Computed values

## BaCdTe2 (space group I4/mcm, no. 140)
r2SCAN+rVV10 results
crystal density: 6.33 g/cm3
energy above the convex hull of competing phases: 26 meV atom⁻¹
E_coh per atom: 3.44 eV per atom

## CaPt3Si2 (space group P6/mmm, no. 191)
r²SCAN results
crystal density: 11.10 g/cm3
E_coh per atom: 5.65 eV per atom
electronic density of states at the Fermi level N(E_F): 0.52 per eV per atom

## LiYPb (space group F-43m, no. 216)
r²SCAN results
crystal density: 6.91 g/cm3
energy above the convex hull of competing phases: 212 meV atom⁻¹
E_coh per atom: 3.31 eV per atom
electronic density of states at the Fermi level N(E_F): 0.12 per eV per atom

## marcasite FeTe2 (space group Pnnm)
r²SCAN results
crystal density: 8.13 g/cm3
energy above the convex hull of competing phases: 25 meV atom⁻¹
E_coh per atom: 3.13 eV per atom
lab value: density = 8.094 g/cm³ (frohbergite, X-ray), cohesive energy = 3.02 eV per atom (atomization enthalpy at 298 K, from formation enthalpy)

## Na2BeF4 (space group P21/c)
r²SCAN results
crystal density: 2.82 g/cm3
energy above the convex hull of competing phases: -26 meV atom⁻¹
E_coh per atom: 4.60 eV per atom
lab value: density = 2.477 g/cm³ (γ', monoclinic, 293 K, pycnometry)

## ThPtP (space group I4_1md, no. 109)
GGA-PBEsol results
crystal density: 12.71 g/cm3
electronic density of states at the Fermi level N(E_F): 0.68 per eV per atom

## BaUO4 (space group R-3m, no. 166)
r2SCAN+rVV10 results
crystal density: 8.21 g/cm3
energy above the convex hull of competing phases: 64 meV atom⁻¹
E_coh per atom: 6.69 eV per atom
lab value: BaUO4 (orthorhombic, Pbcm): density = 7.56 g/cm³ (298 K)

## K4Li3Be3(BF4)F12 (space group P-43n, no. 218)
GGA-PBEsol results
crystal density: 2.12 g/cm3

## Hf2MoTc3 (space group R-3m, no. 166)
r²SCAN results
crystal density: 12.15 g/cm3
energy above the convex hull of competing phases: 80 meV atom⁻¹
electronic density of states at the Fermi level N(E_F): 0.86 per eV per atom

## Na4BaAs2Se (space group I4/mcm, no. 140)
r2SCAN+rVV10 results
crystal density: 3.51 g/cm3
energy above the convex hull of competing phases: 145 meV atom⁻¹
E_coh per atom: 2.81 eV per atom
electronic density of states at the Fermi level N(E_F): 0.08 per eV per atom

## ZrOSe (space group P4/nmm, no. 129)
r²SCAN results
crystal density: 6.86 g/cm3
energy above the convex hull of competing phases: 58 meV atom⁻¹
E_coh per atom: 6.29 eV per atom

## breithauptite (NiSb) (space group P63/mmc)
r²SCAN results
crystal density: 8.75 g/cm3
E_coh per atom: 3.85 eV per atom
electronic density of states at the Fermi level N(E_F): 0.43 per eV per atom
lab value: density = 8.74 g/cm³ (breithauptite, X-ray density)

## ordered KZnSb0.5P0.5 (space group Pmm2, no. 25)
r²SCAN results
crystal density: 3.59 g/cm3
energy above the convex hull of competing phases: 33 meV atom⁻¹
E_coh per atom: 2.29 eV per atom

## Sr5La2O4F8 (space group P-1, no. 2), spin polarisation off
r2SCAN+rVV10 results
crystal density: 4.63 g/cm3
E_coh per atom: 5.85 eV per atom

## Y5Ga3 (space group P6_3/mcm, no. 193)
r²SCAN results
crystal density: 5.12 g/cm3
energy above the convex hull of competing phases: 30 meV atom⁻¹
E_coh per atom: 4.22 eV per atom
electronic density of states at the Fermi level N(E_F): 0.90 per eV per atom

## Na2MgF4 (space group Cmmm, no. 65)
r²SCAN results
crystal density: 2.59 g/cm3
energy above the convex hull of competing phases: 42 meV atom⁻¹
E_coh per atom: 4.37 eV per atom